First-principles data

| crystal | system | functional | remark | rigid-host harmonic ω_max of the guest [cm⁻¹] | 2nd highest harmonic frequency of the guest (host atoms fixed) [cm⁻¹] |
|---|---|---|---|---|---|
| amorphous InGaZnO4 | one He atom, at one cell's bottleneck, in a ring of 2 Ga, 2 Zn and 4 O atoms, centred 1.26 Å from the nearest atom of the undisturbed glass, closest contact He to O 2.07 Å, at the transition state | r2SCAN+rVV10 | a learned potential made the glass; bonds of the glass change; the energy may include a settling of the glass | 760 | 460 |